Simulation summary

compound  space group  theory  VB1–VB2 splitting [eV]
K2AgCaBr5  Cmc21  r2SCAN+rVV10  0.07
intermetallic LiYAuAl  F-43m  DFT (r2SCAN)  0.65
K₄GeO₄  P2₁/c  DFT (r2SCAN)  0.00
LuGaTeO₆  P312  DFT (r2SCAN)  0.00
RbPtPaTe3  Cmcm  r2SCAN+rVV10  0.08
C8H7FO2  P21/c  r2SCAN+rVV10  0.00
Ba₆Ca₆Mg(CO₃)₁₃  R3  DFT (r2SCAN)  0.15
Cs3AcSb2O6  P-3m1  r2SCAN+rVV10  0.26
CsCaI₂Br  P4/mmm  r2SCAN+rVV10  0.08
potassium indium fluoride (K₃InF₄)  Pmn2₁  DFT (r2SCAN)  0.00
C₅H₈N₂O  P-1  r2SCAN+rVV10  0.24
Sr5Ga2As6  Pbam  r2SCAN+rVV10  0.00